Simulation summary

Crystal  Space group  System  Theory  Result
orthorhombic ordered Sr0.75Ca0.25FeO3  Amm2, no. 38  (100)-oriented surface, SrCaO2-terminated, with O beneath  r2SCAN meta-GGA  work function 3.15 eV
monoclinic Ba6Br3SbTe2  C2/m, no. 12  -  r²SCAN+rVV10  states at Fermi level with spin-orbit coupling 0.36 per eV per atom